Crystal & Space group & System & Theory & Remark & Isotropic component of the aluminum-27 hyperfine interaction [MHz] & b(²⁷Al) = (A∥ − A_iso)/2 [MHz] \\
\hline
wurtzite aluminum nitride & P63mc & calcium-hydrogen pair (Ca_Al–H_i), charge -1, spin 1/2, about Cs symmetry, nucleus: Al with 4 N at 1.88 to 1.90 Å, 4.02 Å from the atom with the most spin & PBEsol on HSE06 geometries & this charge is never the stable one; the isotropic part lacks core polarization & 27.2 & 2.23 \\
corundum (aluminum oxide) & - & hafnium-vacancy pair (Hf_Al–Va_O), charge -2, spin 1/2, about C1 symmetry, nucleus: Al with 3 O at 1.78 to 1.88 Å, 2.57 Å from the atom with the most spin & PBEsol on HSE06 geometries & the isotropic part lacks core polarization & 100 & 4.90 \\